Computed values

LAK on r2SCAN geometries run on amorphous InGaZnO4 of low density (4.75 g/cm³), Ga atom (bonded to 4 O; 3.79 Å from the defect) at interstitial H (charge -1; as a hydroxyl; nearest metals Ga at 2.6 Å, In at 2.9 Å, In at 3.0 Å, Ga at 3.8 Å and Zn at 3.8 Å) (remark: such values missed their lab check; a learned potential made the glass; metals trap two of the electrons, and in HSE06 such forms are almost never as stable as charge +1) finished: quadrupole coupling C_Q of ⁷¹Ga = 20.6 MHz